Computed values

At the mBJ level, ordered ZnS0.5Se0.5 (P3m1, #156) shows a me* of 0.24 m0.
According to DFT-PBE, N8Si5Zr (Pm, #6) (-1.5% isotropic strain within the (010) plane) has a calculated lowest direct band-gap energy E_dir of 2.924 eV.